Calculated properties

* NbMoS4 (space group Pm): r2SCAN+D3(BJ) (remark: doubtful: the cell and its end members may not have kept one structure) MoS$_{2}$–NbS$_{2}$ mixing energy (R3m endmembers as reference) 6.375 meV/atom